First-principles data

Q: What does r2SCAN ΔSCF on r2SCAN+rVV10 geometries give for a surface Cu atom (bonded to 9 Cu, and to N of the adsorbate; 0.1 Å above the adsorbate-free surface's top heavy atom; one of 4 alike) beside the adsorbed product of the step N2H4 → NH2* + NH2* (N2H4 dissociates at its N-N bond) on adsorbate-free Cu(111) (coverage 1.14 per nm²) (remark: the product may have lower forms)?
A: The Cu 2p3/2 core-level binding energy relative to EF (calibrated against one experimental peak) is 932.50 eV, the copper 2p3/2 core-electron binding energy shift (ΔCEBE) from the same level in the substrate is -0.31 eV, the initial-state part of BE(Cu 2p3/2) − BE(substrate Cu 2p3/2) is -0.14 eV and the final-state term of ΔEB(Cu 2p3/2) relative to the substrate peak is -0.17 eV.

Task: estimate the HSE06 ΔSCF on r2SCAN geometries result for a Sc_Al-Ti_Al pair in wurtzite aluminum nitride (P63mc, no. 186) (charge +1, atom: N with 1 Ti at 1.90 Å, 2 Al at 1.90 Å and 1 Sc at 2.08 Å, 1.9 Å from the defect) (remark: such values missed their lab check).
Answer: N 1s core-level shift relative to the perfect crystal 0.61 eV

Q: What does ωB97X-D3(BJ) give for AlH(CH3)2 + CH3CH(CH3)OH → Al(CH3CH(CH3)O)(CH3)2 + H2 (protonolysis, gas phase)?
A: The Al–O internuclear separation for the new bond in the first-listed product is 1.70 angstrom, the Mayer bond order of the new Al-O bond in the first product is 1.14, the charge on Al in the first product from Hirshfeld population analysis is 0.61 e, the H–H bond distance (new bond, second product) is 0.76 angstrom and the Mayer bond order of the new H-H bond in the second product is 1.00.

Q: What does optB88-vdW//rev-vdW-DF2 give for the reaction Al(EtCp)(CH3)2* → Al(EtCp)(CH3)* + CH3* on Al-terminated NiAl(100) (remark: this method puts whole depositions too far uphill; an adsorbate's ring lies on the surface, and has nearly left its metal)?
A: The ΔE_rxn (species adsorbed separately) is -0.30 eV.

Q: What does RPBE ΔSCF on r2SCAN+rVV10 geometries give for a C atom (in C2H6N; bonded to 3 H and N; one of 2 alike) of the adsorbed product of the step Sn(NMe2)4 → Sn(NMe2)3* + NMe2* on clean (100) surface of TiN (coverage 0.86 per nm²) (remark: its lab check passed, but had no case like this; the product may have lower forms; the hole is probably overscreened in this small cell)?
A: The C 1s core-level binding energy relative to EF (calibrated against one experimental peak) is 286.10 eV.

Task: estimate the DFT-PBEsol result for the band of the O-H stretch of hydrogen-bonded OH bonded to two Zn (one mode per cell) at the reacting site after the step O-SiH3* + H2O → O-SiH2(OH)* + H2 (earlier: SiH3(NiPr2) binds at O-H and loses NiPr2 as HNiPr2) on amorphous InGaZnO4 surface with 6.9 OH groups per nm² (1.2 nm² cell) (remark: such values missed their lab check in r2SCAN+rVV10; one small patch, and a learned potential made the glass; the product may have lower forms).
Answer: band position (harmonic approximation) 3432 cm-1

Task: estimate the optB88-vdW//rev-vdW-DF2 result for the reaction Ni(dmap)2* → Ni(CH3N(CH3)CHCH(CH3)O)(dmap)* + H* on Ni/Si-terminated NiSi(111) precovered with 3.9 I per nm² (1.54 nm² cell, dmap: 1-dimethylamino-2-propoxide) (remark: the same calculation in rev-vdW-DF2 missed its lab check on clean surfaces' barriers; the barrier may be far too high, as the path may not begin at the reactant's lowest pose; the layer rearranges into a higher form than its reference, and a lower one may exist; the clean surface was searched harder than the layer).
Answer: TS energy shift, covered minus clean surface, gas-referenced 0.87 eV

Q: What does PBEsol ΔSCF on r2SCAN+rVV10 geometries give for an O atom (in O2; bonded to O, and to Si of the surface) of reacted O3 (split into O (on N) and O2 (on Si)) on a-Si3N4 terminated by F (4.3 nm⁻²) and NH (4.3 nm⁻²) (coverage 0.86 per nm²) (remark: not checked against measurements; one small patch, and a learned potential made the glass; the surface is metastable, as it has a lower form; other products may be lower)?
A: The O 1s core-level shift with respect to O bound to another O in gaseous O3 is -3.66 eV.

Q: What does DFT-PBEsol give for the band of the O-H stretch of OH bonded to Hf and Si (one mode per cell) at the reacting site after the step O-H* + Hf(OiPr)4 → O-Hf(OiPr)3* + iPrOH on α-cristobalite SiO2(101) with a single-silanol density of 4.9 nm⁻² (1.6 nm² cell) (remark: such values missed their lab check in r2SCAN+rVV10; another conformer than in r2SCAN+rVV10; the product may have lower forms)?
A: The band position (harmonic approximation) is 3455 cm-1.

Task: estimate the r2SCAN+rVV10 result for the reaction Zr* + 4 F* + 4 SiBr4(g) → Zr vacancy + ZrBr4(g) + 4 SiFBr3(g) at a top Zr atom (originally bonded to 6 F; already out on the surface, 6.4 Å from its lattice site) on fluorinated m-ZrO2(-111) with 18.0 F/nm² (in a rebuilt form of the surface, 1.33 nm² cell) (remark: this method missed its lab check on which materials etch; the surface has many rebuilt forms, and lower ones may exist; the surface is metastable, as it has a lower form).
Answer: energy of the overall reaction per atom removed 1.03 eV

Q: What does r2SCAN ΔSCF on HSE06 geometries give for a Ge atom (bonded to 2 Si at 2.40 Å and 1 Ge at 2.58 Å; 2.1 Å from the defect's centre; 2.1 Å into the Si0.5Ge0.5 from the interface) at a Ge vacancy (charge 0; 0.7 Å into the Si0.5Ge0.5 from the interface) in a stack of coherently strained Si0.5Ge0.5 on (001) silicon (remark: atoms' shifts narrowly missed their lab check; one small model of the interface; includes a wider rearrangement of the stack; atoms move off their sites)?
A: The ΔBE(Ge 2p) vs. the interior average of defect-free Si0.5Ge0.5 is -0.17 eV.

Task: estimate the r2SCAN ΔSCF on r2SCAN+rVV10 geometries result for a C atom (bonded to 3 H and C; one of 8 alike) of intact adsorbed Hf(NEt2)4 on amorphous Al2O3 with 7.2 OH per nm² (coverage 0.45 per nm²) (remark: not checked against measurements; one small patch, and a learned potential made the glass; the surface is metastable, as it has a lower form; at best metastable, as a reacted form is lower).
Answer: core-level C 1s binding-energy shift (relative to C bonded to 3 H and C in gaseous Hf(NEt2)4) -0.90 eV, initial-state part of the C 1s shift (relative to C bonded to 3 H and C in gaseous Hf(NEt2)4) -0.26 eV and final-state (screening) part of the C 1s shift (relative to C bonded to 3 H and C in gaseous Hf(NEt2)4) -0.64 eV

Task: estimate the optB88-vdW//rev-vdW-DF2 result for N2O(ads) → N2(ads) + O(ads) on Ru(0001) at a CH2CHCHCH2 precoverage of 2.0 nm⁻² (1.02 nm² cell) (remark: the same calculation in rev-vdW-DF2 missed its lab check on clean surfaces' barriers).
Answer: energy barrier for the surface reaction from the adsorbed initial state 0.12 eV, reverse activation barrier from the separately adsorbed products 2.97 eV and TS energy vs. gas-phase reactant -1.38 eV

Task: estimate the DFT-HSE06 result for a Cd_Ga-S_N pair in alpha-gallium nitride (in its lowest form at each charge) (remark: not checked against measurements).
Answer: minimum principal component of the elastic dipole tensor for q = 0 (positive = expansive) 22.1 eV, intermediate principal elastic dipole component, charge 0 (sign convention: positive = expansive) 25.9 eV and elastic dipole tensor, max. principal value (q = 0, > 0 for expansion) 26.2 eV

Task: estimate the PBEsol ΔSCF on r2SCAN geometries result for a V_O-H_i pair in α-tin monoxide (charge +1, atom: Sn with 3 O at 2.16 to 2.20 Å, 2.3 Å from the defect) (remark: such values missed their lab check, which had only other elements; the H fills the vacancy).
Answer: Sn 3d core-level shift relative to the perfect crystal 0.16 eV

Task: estimate the r2SCAN+rVV10//rev-vdW-DF2 result for the reaction Ru(Me-amd)2(CO)* → Ru(Me-amd)2* + CO* on Al/Ru-terminated RuAl(110) (Me-amd: N,N'-dimethylacetamidinate) (remark: the same calculation in rev-vdW-DF2 missed its lab check; the saddle has no imaginary mode on a rigid slab; the barrier may be too low, as DFT didn't follow the whole path; the slab's lower magnetic state isn't used).
Answer: energy barrier for the surface reaction from the adsorbed initial state 0.17 eV

Task: estimate the DFT-r2SCAN result for an In atom (bonded to 5 O at 2.09 to 2.21 Å) in amorphous In-Zn oxide (In:Zn = 1:5) (defect-free, quenched sample 4) (remark: such values missed their lab check, which had only other elements; a learned potential made the glass).
Answer: ¹¹⁵In C_Q -153 MHz and quadrupolar asymmetry 0.49

Task: estimate the DFT-r2SCAN result for Pd_Co in cobalt disilicide (CoSi2) (Fm-3m, no. 225) (remark: not checked against measurements).
Answer: solution energy of Pd relative to bulk Pd and bulk Co 0.50 eV

Task: estimate the PBE0-D3(BJ)//ωB97X-D3(BJ) result for the gas-phase dissociative electron attachment e⁻ + MnCp(CO)2(CNMe) → Mn(CO)2(CNMe) + Cp⁻ (CNMe: methyl isocyanide) (remark: not checked against measurements; the double hybrid and the other functionals disagree).
Answer: thermodynamic threshold energy at 0 K 2.48 eV

Task: estimate the r2SCAN+rVV10 result for the reaction Ta-O + HCl → Ta-Cl + H-O of one molecule with one Ta-O bond in non-crystalline Ta2O5 (at one 1.9 Å bond picked as typical, with the attacked Ta bonded to 6 O, and the leaving O to 2 Ta at an angle of 141° to the bond, in the product) (remark: a learned potential made the glass; other bonds change too; the molecule splits at another bond first; the attacked bond doesn't fully break).
Answer: d(Ta–O) between the attacked and leaving atoms 2.07 angstrom, distance from the molecule-derived Cl to the attacked Ta site 2.39 angstrom, distance between the attacking molecule's chlorine and the transferring hydrogen 2.49 angstrom and distance of the transferred hydrogen atom from the leaving oxygen atom 0.99 angstrom

Q: What does DFT-HSE06 give for Ir_Zn in cubic zinc sulfide?
A: The highest stable charge q is 2 e and the lowest value of q among the stable charge states is -1 e.

Task: estimate the ωB97M-V/SMD//B3LYP-D4 result for the wet-etch step in which aqueous HF2⁻ breaks the Ta-O bond of the Ta2O5 cluster model TaO(OH)2-OTaO(OH)2 (2 further explicit waters, etchant at 1 mol/L, a path on which the metal first binds the new group) (remark: this method missed its lab check; in ωB97M-V/SMD it lies below a neighboring minimum, so is no barrier from that side; includes the metal's uptake of water; the metal may hold too few waters; forms with a further bridge, which can be much lower, were left out).
Answer: G_rel of the Ta–F bond-forming, H-transfer transition state TS1 (25 °C, zero at separated reactants) -45.8 kJ mol⁻¹

Q: What does r2SCAN+rVV10 give for one N atom on free-standing monolayer h-BN with a 21.8° tilt boundary of pentagons and heptagons, with B-B bonds (the relaxed defect's two sides differ, and one is called the upper, where it lands from below)?
A: The height h relative to the sheet's mid-plane (positive above) is -1.37 angstrom, the Bader effective charge of N is -1.57 e, the local moment of N in the PAW sphere is 0.64 μ_B, the smallest separation between the guest nitrogen and any boron atom of the host sheet is 1.43 angstrom, the displacement of the most displaced sheet atom is 1.49 angstrom and the total magnetization is 1 μ_B.

Task: estimate the DFT-r2SCAN result for an O atom (bonded to 3 In and 1 Zn; to 2 In and 1 Zn without the defect; 3.35 Å from the defect) at interstitial H (charge -1; as a hydroxyl; nearest metals Zn at 2.3 Å, In at 2.5 Å, In at 2.7 Å, In at 2.8 Å and In at 2.9 Å) in amorphous indium zinc oxide with an atomic In:Zn ratio of 2:1 (remark: not checked against measurements; a learned potential made the glass; it may ionize in a larger cell; metals trap two of the electrons, and in HSE06 such forms are almost never as stable as charge +1; without the cell's charged background, about 0.2 eV higher per unit of positive charge; with the core hole its sign may differ).
Answer: initial-state chemical shift of the O 1s binding energy from its mean in the defect-free film -0.18 eV and O 1s binding energy shift in the initial-state approximation, relative to the same atom without the defect -0.13 eV